Q: What does r2SCAN+rVV10 give for the band of the antisymmetric deformation of CH3 bonded to O (4 modes per cell) at the reacting site after the step O-Hf(OMe)3* + H2S → O-Hf(OMe)2(SH)* + MeOH (earlier: Hf(OMe)4 monomer binds at O-H and loses OMe as MeOH) on α-cristobalite SiO2(101) with 4.9 single silanols per nm² (1.6 nm² cell) (remark: not checked against measurements; the product may have lower forms)?
A: The infrared intensity per cell for polarization perpendicular to the surface is 10 km/mol.